DFT results

* tetragonal ZrW8Al (space group #83): DFT (PBE) atomic volume 16.5 Å3/atom
* monoclinic Cu5ScS4 (space group #10): r2SCAN meta-GGA heat of formation -0.69 eV/atom
* orthorhombic K2LiSb (space group #63): HSE06 hybrid DFT atomic volume 35.7 Å3/atom
* rhombohedral SrTiF6 (strontium fluorotitanate) (space group #166): HSE06 hybrid DFT calculated smallest direct band-gap energy Eg,dir 6.82 eV, ρ_calc 3.92 g/cc